Computed values

Ag7Ni2 (I4/mmm), started as I4/mmm | PET-OMat-S (machine-learned potential) | volume 16.1 Å³/atom